Calculated properties

compound, symmetry, case, functional, remark, result
ZrGeTe, #129, crystal structure from r2SCAN, r²SCAN+SOC, -, ballistic conductance per unit area across the (001) plane 0.0724 ×10¹⁵ S/m²; ballistic conductance per unit area across the (100) plane 0.294 ×10¹⁵ S/m²; ballistic conductance per unit area across the (110) plane 0.275 ×10¹⁵ S/m²; ballistic conductance per unit area across the (101) plane 0.279 ×10¹⁵ S/m²; ballistic conductance per unit area across the (111) plane 0.267 ×10¹⁵ S/m²
"aqueous conversion of [Y(HPO4)(H2O)8]⁺ (capped square antiprismatic, singlet, ligand bound by 1 phosphoryl O, protonated at phosphoryl O) to [Y(HPO4)(H2O)6]⁺ (capped trigonal prismatic, singlet, ligand bound by 1 phosphoryl O, protonated at phosphoryl O)", -, "balanced by liquid water; ligand, in any protonation state: phosphate", r²SCAN-D4/SMD//B3LYP-D4 with no outer waters, not checked against measurements, standard Gibbs energy difference (products − reactants) at 25 °C -1.4 kJ mol⁻¹
clean Si(001)-2×1 with a single Ge atom at the nearest non-bonded equivalent surface site, -, "reaction SiH4(g) → SiH3* + H* (dissociative adsorption) at the two atoms of one dimer (bare Si and bare Si), periodic surface cell, 2.36 nm²", transition-state theory on rev-vdW-DF2//r²SCAN+rVV10, r2SCAN+rVV10 missed its lab check on barriers, "base-10 logarithm of the rate constant (s⁻¹) at 800 °C, with the adsorbed state as the initial state 10.6; base-10 logarithm of the rate constant (s⁻¹) at 1000 °C, with the adsorbed state as the initial state 10.8"
loss of I⁻ from gaseous NiI₂⁻ to give NiI, -, -, ωB97M-V//ωB97X-D3(BJ), not checked against measurements, dissociation energy at 0 K 2.74 eV
vacant O site near the interface of (001)-oriented monoclinic HfO₂ on amorphous SiO₂, -, "2-coordinated site (all Si) in amorphous SiO₂, 1.9 Å away from interface 2", hybrid DFT (HSE06), one site in one model; a metastable level; a nearby site is lower; a lower state of another sort isn't counted; this method missed its lab check, "Et − EV (+2/+1, m-HfO₂) 3.98 eV; (+2/+1) charge transition level below the CBM of monoclinic HfO₂ 1.70 eV; thermodynamic charge-state transition energy (+2/+1) measured from the valence band top of amorphous SiO₂ 4.59 eV; Ec − E(+2/+1), amorphous SiO₂ 2.89 eV"
product complex for the gas-phase ligand-exchange reaction NbF₅ + AlH(CH₃)₂ → NbHF₄ + Al(CH₃)₂F, -, spin multiplicity 1, ωB97X-D3(BJ), -, Al–F separation for the bond created by the reaction 1.83 Å; aluminum-fluorine bond order from Mayer analysis for the bond that the reaction forms 0.54
La atom occupying an Ru site in amorphous Ru₅₀Ta₅₀, -, mean value over the sites sampled, DFT (r2SCAN), not checked against measurements; a learned potential made the glass; only 2 sites gave a value, E_f of the substitutional defect relative to bulk La and bulk Ru 3.08 eV
hydroxylated α-Al₂O₃(0001) with 15.3 bridging OH/nm², -, "reaction O-AlMe2* + O → O-AlMe(CH2)* + OH (hydrogen abstraction by a radical; following O-H* + AlMe3 → O-AlMe2* + CH4; the grafted Al is bonded to one O and one OH of the surface), periodic surface cell, 1.37 nm²", rev-vdW-DF2//r²SCAN+rVV10, not checked against measurements; its electronic state is in doubt; no saddle was found, overall kinetic barrier for reaction and desorption (largest cumulative climb between any state and a later one) 0.60 eV